{"compound": "SrBi2S6", "space_group": "P-31m, trigonal", "system": "+2% uniaxial strain along [1-100]", "method": "mBEEF", "cell volume per atom [Å³ per atom]": 28.7}
{"compound": "LaRu2Si2N", "space_group": "I4/mmm, tetragonal", "method": "optB88-vdW", "cell volume per atom [Å³ per atom]": 16.3}